We ran DFT (r2SCAN) on Mo4TiNb (Cmmm, #65) and found that its average DOS within approximately ±0.2 eV of the Fermi level is 0.558 states/eV per atom.